Relaxed structures from a DFT study of the In vacancy at the P core of the 90° Shockley partial in InP (F-43m)

They can include metastable forms and reference structures, such as a clean host or a free molecule. Learned potentials proposed many of the starting structures, and made any amorphous part.

The defect in the dipole's cell (In287P288, charge -1), relaxed in r2SCAN:
575
Lattice="20.4103 -20.5032 0.021 22.9027 20.5032 -0.0398 0 0 16.707" pbc="T T T"
P 11.415 -10.691 0.024
P 21.122 -7.261 0.002
In 30.62 -6.528 0.011
In 8.947 -6.38 0.016
In 23.53 -6.402 0.001
P 30.541 -3.974 -0.005
P 8.846 -3.822 0.015
In 3.963 -2.992 0.01
In 18.912 -2.978 -0.004
In 26.064 -2.964 -0.005
In 29.173 0.305 0.021
In 1.117 0.42 0.012
In 8.19 0.4 0.037
P 22.094 2.993 -0.009
In 24.527 3.849 0.002
In 17.389 3.917 -0.003
P 24.623 6.407 -0.003
P 17.447 6.464 0.007
In 27.062 7.221 0.023
In 34.315 7.219 -0.002
In 19.842 7.295 -0.003
P 12.648 9.809 -0.01
P 19.841 9.849 0.007
P 27.067 9.792 -0.003
In 15.032 10.672 0.038
In 22.245 10.693 -0.007
In 29.487 10.652 0.011
P 29.441 13.222 -0.018
P 22.18 13.252 -0.01
In 17.362 14.097 0.023
In 24.592 14.092 -0.018
P 24.451 16.651 -0.03
In 19.629 17.516 -0.016
P 37.649 -3.841 0.062
P 3.54 -0.451 0.072
In 31.958 3.666 0.079
P 31.916 6.271 0.071
P 14.977 13.235 0.1
In 32.94 -3.473 0.179
In 14.548 0.603 0.197
P 33.835 0.225 1.328
In 12.061 0.598 1.464
P 35.988 -0.281 1.849
P 12.745 -3.722 1.928
In 12.663 -6.303 2.03
In 25.375 0.426 1.992
P 33.386 2.351 1.973
P 11.437 3.044 2.014
In 35.653 3.737 2.047
In 6.768 3.894 2.033
In 13.798 3.952 2.047
In 9.078 7.287 2.031
P 17.643 -17.49 2.093
In 20.053 -16.646 2.099
P 19.923 -14.092 2.095
P 27.096 -14.061 2.067
In 15.032 -13.265 2.101
In 22.327 -13.246 2.093
P 15.036 -10.685 2.092
P 22.279 -10.69 2.089
P 29.458 -10.671 2.077
In 31.864 -9.865 2.092
In 10.212 -9.782 2.12
In 17.458 -9.822 2.094
In 24.677 -9.834 2.091
P 17.504 -7.255 2.098
P 24.694 -7.283 2.088
P 31.835 -7.317 2.097
P 10.228 -7.189 2.1
In 19.928 -6.402 2.092
In 27.091 -6.444 2.092
P 27.162 -3.903 2.075
P 5.22 -3.832 2.109
P 20.076 -3.841 2.096
In 22.5 -2.968 2.079
In 29.511 -2.96 2.109
In 7.643 -2.925 2.143
In 15.27 -2.924 2.059
In 36.399 -2.871 2.072
P 30.324 -0.589 2.057
P 15.908 -0.438 2.116
P 22.927 -0.429 2.057
In 4.791 0.423 2.136
In 18.279 0.436 2.108
In 40.861 0.466 2.063
P 4.405 2.972 2.074
P 18.52 2.995 2.083
P 25.77 2.969 2.065
In 28.273 3.758 2.061
In 20.919 3.858 2.084
P 28.305 6.336 2.087
P 35.521 6.319 2.081
P 21.016 6.418 2.084
P 13.848 6.488 2.081
In 16.248 7.293 2.093
In 23.425 7.27 2.084
P 16.238 9.845 2.116
P 23.445 9.833 2.082
P 30.718 9.775 2.084
In 18.632 10.691 2.093
In 25.865 10.672 2.084
P 18.571 13.248 2.096
P 25.815 13.239 2.073
In 20.967 14.098 2.078
In 28.233 14.106 2.076
P 20.824 16.654 2.071
In 23.219 17.508 2.057
P 22.849 20.057 2.058
In 34.19 -6.398 2.216
In 30.77 7.172 2.221
P 7.243 -0.383 2.256
P 34.061 -3.78 2.366
P 12.322 -0.42 3.853
In 28.82 0.245 3.924
P 37.622 -3.807 4.139
In 11.637 -2.887 4.087
P 26.405 -0.503 4.12
P 39.595 -0.409 4.097
In 37.143 0.503 4.078
P 29.43 2.734 4.142
P 14.935 2.981 4.118
P 7.888 3.103 4.143
In 24.548 3.839 4.145
In 10.278 3.942 4.113
In 39.338 3.873 4.147
P 10.268 6.486 4.121
P 24.432 16.638 4.147
In 19.596 17.547 4.134
P 21.242 -17.52 4.188
In 23.642 -16.664 4.187
P 16.296 -14.079 4.184
P 23.518 -14.109 4.181
In 25.913 -13.252 4.173
In 18.711 -13.235 4.182
P 11.426 -10.702 4.187
P 18.676 -10.679 4.178
P 25.86 -10.7 4.175
In 28.255 -9.864 4.17
In 13.823 -9.776 4.171
In 21.086 -9.832 4.178
P 21.117 -7.276 4.176
P 28.247 -7.324 4.178
P 13.853 -7.188 4.15
In 30.65 -6.54 4.197
In 16.298 -6.363 4.183
In 23.519 -6.418 4.174
In 9.027 -6.252 4.191
P 30.593 -4.023 4.159
P 23.638 -3.868 4.171
P 16.418 -3.798 4.19
P 9.061 -3.642 4.199
In 3.936 -3.002 4.187
In 18.883 -2.958 4.179
In 26.039 -3.026 4.163
P 3.545 -0.456 4.18
P 19.358 -0.427 4.236
In 1.144 0.431 4.162
In 14.718 0.406 4.192
In 21.791 0.44 4.18
In 32 2.183 4.242
P 22.114 2.99 4.163
P 36.91 3.032 4.164
In 17.322 3.847 4.161
P 31.939 6.049 4.173
P 17.413 6.411 4.176
P 24.637 6.404 4.159
In 27.075 7.228 4.155
In 34.201 7.197 4.153
In 12.662 7.306 4.167
In 19.812 7.263 4.169
P 12.642 9.849 4.173
P 19.826 9.823 4.172
P 27.099 9.81 4.159
In 15.033 10.688 4.195
In 22.23 10.677 4.167
In 29.527 10.694 4.164
P 14.989 13.246 4.242
P 22.169 13.236 4.163
P 29.511 13.286 4.155
In 17.364 14.131 4.161
In 24.579 14.081 4.157
In 32.78 -2.846 4.445
In 8.365 0.582 4.386
P 32.093 -0.41 5.282
In 10.852 0.588 5.654
P 30.031 -0.643 6.042
In 30.772 7.158 6.14
P 36.112 -0.477 6.179
In 25.374 0.447 6.238
In 40.845 0.442 6.18
P 11.445 3.038 6.175
P 25.754 2.984 6.233
In 20.911 3.847 6.243
In 28.24 3.78 6.192
In 13.834 3.867 6.221
P 13.844 6.427 6.234
P 28.299 6.352 6.228
P 35.549 6.414 6.233
In 9.075 7.279 6.221
In 23.424 7.257 6.243
P 30.719 9.767 6.244
In 25.862 10.656 6.24
P 18.564 13.243 6.238
P 25.804 13.221 6.241
In 20.959 14.101 6.244
In 28.221 14.083 6.235
P 20.807 16.66 6.219
In 23.207 17.515 6.228
P 22.867 20.069 6.21
P 17.626 -17.509 6.28
In 20.039 -16.658 6.278
P 19.914 -14.101 6.273
P 27.092 -14.069 6.276
In 22.321 -13.253 6.271
In 15.06 -13.223 6.267
P 15.05 -10.655 6.256
P 22.276 -10.695 6.268
P 29.453 -10.677 6.261
In 31.852 -9.859 6.287
In 10.212 -9.791 6.262
In 17.472 -9.814 6.265
In 24.674 -9.836 6.26
P 17.517 -7.253 6.258
P 24.691 -7.285 6.265
P 31.833 -7.32 6.297
P 10.226 -7.196 6.275
In 27.092 -6.459 6.269
In 19.937 -6.401 6.264
In 34.191 -6.419 6.344
In 12.661 -6.307 6.26
P 5.198 -3.863 6.264
P 27.156 -3.914 6.27
P 20.083 -3.845 6.258
P 12.732 -3.72 6.269
In 29.551 -3.148 6.272
In 22.505 -2.973 6.262
In 36.48 -3.011 6.268
In 7.608 -2.933 6.264
In 15.235 -2.908 6.3
P 6.995 -0.441 6.318
P 22.954 -0.439 6.263
In 4.628 0.415 6.304
In 18.119 0.443 6.307
P 4.394 2.975 6.262
P 18.498 2.991 6.252
In 6.767 3.882 6.26
In 35.66 3.862 6.264
P 21.01 6.41 6.254
In 16.231 7.282 6.259
P 16.228 9.84 6.275
P 23.44 9.821 6.251
In 18.626 10.685 6.25
P 34.116 -3.863 6.39
P 15.659 -0.371 6.416
P 33.298 2.838 6.427
In 33.838 0.406 7.001
P 10.578 -0.439 8.03
In 29.078 0.413 8.237
In 37.356 0.409 8.208
In 25.902 -13.207 8.348
In 13.833 -9.806 8.349
In 28.275 -9.826 8.347
P 13.884 -7.233 8.327
In 16.32 -6.394 8.35
P 37.666 -3.916 8.343
P 16.468 -3.838 8.345
In 26.073 -2.968 8.349
In 11.261 -2.91 8.259
P 19.361 -0.442 8.344
P 26.601 -0.444 8.289
P 39.747 -0.448 8.301
In 21.769 0.448 8.327
P 29.405 2.946 8.323
P 36.89 2.946 8.347
P 7.946 2.975 8.324
P 22.099 2.996 8.335
P 15.016 3.115 8.332
In 10.304 3.892 8.274
In 17.39 3.921 8.342
In 24.533 3.851 8.315
In 39.3 3.858 8.334
P 31.892 6.333 8.345
P 10.264 6.44 8.3
P 24.628 6.408 8.334
P 17.446 6.469 8.345
In 27.069 7.218 8.31
In 34.309 7.232 8.333
In 12.663 7.255 8.322
In 19.842 7.3 8.341
P 12.647 9.799 8.334
P 27.069 9.789 8.332
P 19.835 9.856 8.344
In 29.494 10.639 8.325
In 22.242 10.691 8.338
P 29.442 13.212 8.329
P 22.173 13.251 8.334
In 17.376 14.043 8.342
In 24.587 14.088 8.329
P 24.443 16.648 8.316
In 19.619 17.499 8.324
P 21.235 -17.528 8.366
In 23.629 -16.664 8.367
P 16.285 -14.087 8.359
P 23.519 -14.104 8.359
In 18.703 -13.238 8.361
P 11.413 -10.681 8.367
P 18.673 -10.676 8.358
P 25.872 -10.659 8.351
In 21.086 -9.824 8.356
P 21.123 -7.263 8.357
P 28.292 -7.274 8.358
In 8.946 -6.382 8.362
In 23.532 -6.401 8.354
In 30.69 -6.439 8.384
P 30.777 -3.881 8.378
P 8.845 -3.824 8.367
P 23.667 -3.842 8.353
In 3.958 -2.997 8.361
In 18.91 -2.976 8.35
P 3.54 -0.455 8.428
In 1.119 0.419 8.373
In 8.189 0.397 8.39
In 31.875 3.755 8.397
In 15.028 10.669 8.365
P 14.976 13.224 8.403
In 14.549 0.602 8.547
In 33.183 -3.088 8.632
P 33.951 -0.653 9.377
In 12.062 0.594 9.814
P 36.035 -0.635 10.165
P 12.744 -3.72 10.281
P 17.64 -17.509 10.447
P 19.919 -14.096 10.446
P 27.09 -14.069 10.42
In 15.032 -13.268 10.449
In 22.325 -13.244 10.445
P 15.033 -10.688 10.444
P 22.283 -10.687 10.441
P 29.447 -10.689 10.431
In 31.856 -9.909 10.44
In 17.457 -9.824 10.447
In 24.682 -9.825 10.441
P 31.838 -7.373 10.448
P 24.709 -7.27 10.44
In 19.927 -6.401 10.444
In 27.108 -6.425 10.438
In 12.663 -6.3 10.381
P 27.208 -3.869 10.431
P 20.074 -3.84 10.45
In 22.495 -2.962 10.432
In 29.604 -3.039 10.444
In 15.268 -2.921 10.411
P 30.056 -0.507 10.394
P 22.927 -0.424 10.42
In 25.368 0.444 10.363
In 40.843 0.444 10.417
P 4.406 2.966 10.426
P 11.438 3.04 10.365
P 18.522 3.002 10.431
P 25.72 2.987 10.415
In 35.548 3.717 10.428
In 28.18 3.814 10.426
In 6.768 3.887 10.386
In 13.8 3.946 10.398
In 20.923 3.865 10.43
P 35.515 6.315 10.417
P 21.017 6.427 10.433
P 28.259 6.378 10.428
P 13.85 6.481 10.43
In 30.697 7.216 10.443
In 9.071 7.273 10.383
In 16.25 7.284 10.437
In 23.431 7.269 10.427
P 16.237 9.834 10.448
P 23.442 9.832 10.43
P 30.713 9.8 10.434
In 18.634 10.676 10.443
In 25.865 10.666 10.423
P 18.569 13.23 10.445
P 25.811 13.234 10.421
In 20.963 14.087 10.429
In 28.233 14.095 10.423
P 20.819 16.643 10.417
In 23.215 17.5 10.407
P 22.839 20.049 10.413
In 20.048 -16.651 10.452
In 10.216 -9.773 10.457
P 17.504 -7.256 10.452
P 10.226 -7.184 10.452
P 5.218 -3.842 10.459
In 36.515 -3.149 10.473
In 7.64 -2.93 10.494
P 15.909 -0.434 10.468
In 4.792 0.418 10.49
In 18.28 0.442 10.458
In 34.214 -6.54 10.567
P 7.244 -0.389 10.609
P 33.039 2.876 10.564
P 34.161 -4.01 10.757
In 32.349 0.424 11.078
P 12.322 -0.421 12.206
In 11.636 -2.887 12.441
P 39.56 -0.436 12.444
In 28.839 0.406 12.433
In 37.072 0.423 12.411
P 21.247 -17.526 12.534
In 23.644 -16.667 12.537
P 16.285 -14.104 12.531
P 23.514 -14.113 12.532
In 25.908 -13.259 12.525
In 18.703 -13.248 12.532
P 11.42 -10.678 12.542
P 18.673 -10.687 12.53
P 25.851 -10.706 12.527
In 28.247 -9.88 12.521
In 13.831 -9.768 12.522
In 21.085 -9.832 12.528
P 21.123 -7.273 12.526
P 28.236 -7.338 12.526
P 13.852 -7.182 12.503
In 30.648 -6.603 12.536
In 16.299 -6.361 12.535
In 23.525 -6.404 12.522
In 9.026 -6.254 12.546
P 30.627 -4.081 12.505
P 16.416 -3.796 12.543
P 23.654 -3.848 12.515
In 3.935 -3.01 12.538
In 18.88 -2.954 12.531
In 26.055 -2.986 12.506
P 3.544 -0.463 12.531
P 26.441 -0.445 12.493
In 1.143 0.424 12.511
In 14.718 0.407 12.544
In 21.784 0.445 12.538
P 29.373 2.93 12.534
P 14.937 2.982 12.473
P 22.101 2.996 12.52
P 36.869 2.97 12.491
P 7.887 3.095 12.496
In 39.304 3.84 12.483
In 10.277 3.929 12.465
In 17.326 3.85 12.514
In 24.529 3.851 12.516
P 17.413 6.415 12.53
P 24.633 6.414 12.519
P 10.264 6.472 12.471
In 34.316 7.24 12.505
In 12.66 7.281 12.52
In 19.814 7.265 12.525
In 27.064 7.252 12.526
P 12.643 9.819 12.524
P 19.821 9.826 12.535
P 27.089 9.825 12.519
In 22.228 10.672 12.522
In 29.517 10.693 12.527
P 22.164 13.233 12.52
P 29.51 13.283 12.511
In 24.577 14.073 12.51
P 24.429 16.632 12.499
In 19.628 17.529 12.502
P 37.687 -3.897 12.588
P 9.059 -3.644 12.553
P 19.352 -0.422 12.59
In 31.856 3.786 12.636
P 31.887 6.356 12.577
In 15.051 10.61 12.559
P 15.024 13.149 12.604
In 17.39 14.053 12.553
In 8.366 0.575 12.739
In 32.892 -3.085 12.803
P 32.255 -0.625 13.57
In 10.852 0.584 14.009
P 30.166 -0.64 14.361
In 29.518 -3.121 14.533
In 40.836 0.436 14.518
P 11.445 3.035 14.531
P 17.633 -17.513 14.606
In 20.045 -16.66 14.617
P 19.912 -14.103 14.623
P 27.088 -14.078 14.627
In 22.319 -13.254 14.621
In 15.084 -13.214 14.619
P 22.272 -10.696 14.62
P 29.447 -10.694 14.61
P 15.053 -10.649 14.608
In 31.851 -9.892 14.635
In 10.218 -9.787 14.639
In 17.477 -9.809 14.616
In 24.669 -9.837 14.61
P 31.831 -7.353 14.648
P 24.682 -7.284 14.613
P 10.225 -7.195 14.632
P 17.519 -7.25 14.609
In 27.08 -6.455 14.607
In 19.94 -6.399 14.614
In 12.661 -6.306 14.617
P 5.197 -3.863 14.618
P 27.135 -3.906 14.605
P 20.084 -3.843 14.606
P 12.731 -3.719 14.623
In 22.506 -2.971 14.609
In 7.608 -2.934 14.619
P 36.102 -0.478 14.576
P 22.95 -0.437 14.617
In 25.367 0.449 14.618
P 4.392 2.971 14.613
P 18.495 2.993 14.61
P 25.718 2.991 14.614
In 20.907 3.849 14.607
In 28.179 3.805 14.628
In 6.766 3.875 14.611
In 13.834 3.863 14.577
In 35.66 3.874 14.598
P 13.844 6.423 14.595
P 21.01 6.412 14.612
P 28.258 6.372 14.626
P 35.569 6.425 14.595
In 9.072 7.264 14.571
In 16.236 7.266 14.627
In 23.424 7.258 14.61
P 23.438 9.821 14.61
P 30.712 9.793 14.628
In 18.629 10.676 14.63
In 25.858 10.658 14.611
P 18.571 13.235 14.65
P 25.803 13.222 14.599
In 20.966 14.097 14.61
In 28.22 14.083 14.593
P 20.821 16.656 14.596
In 23.219 17.512 14.589
P 22.862 20.065 14.557
In 34.223 -6.545 14.697
In 36.511 -3.006 14.665
In 15.234 -2.907 14.655
P 6.996 -0.443 14.673
In 4.627 0.411 14.654
In 18.113 0.446 14.662
P 33.258 2.943 14.695
In 30.697 7.205 14.689
P 16.235 9.821 14.66
P 34.181 -3.982 14.779
P 15.654 -0.369 14.77
In 33.839 0.508 15.325
P 10.579 -0.438 16.386
In 11.262 -2.91 16.616
P 26.634 -0.454 16.629
In 37.394 0.479 16.558
P 36.946 3.005 16.644
In 10.305 3.894 16.629
P 21.229 -17.528 16.714
In 23.625 -16.67 16.717
P 16.302 -14.064 16.715
P 23.512 -14.112 16.711
In 18.719 -13.224 16.715
In 25.894 -13.223 16.7
P 18.677 -10.666 16.711
P 25.851 -10.679 16.702
In 28.254 -9.866 16.696
In 13.833 -9.809 16.706
In 21.09 -9.82 16.71
P 28.23 -7.322 16.702
P 13.884 -7.236 16.681
In 16.32 -6.395 16.703
P 16.469 -3.84 16.698
P 23.661 -3.844 16.699
P 19.355 -0.444 16.696
P 39.761 -0.434 16.656
In 21.761 0.445 16.682
P 29.463 2.875 16.664
P 7.945 2.978 16.678
P 15.014 3.116 16.69
In 39.351 3.89 16.663
P 10.265 6.444 16.655
In 12.663 7.262 16.681
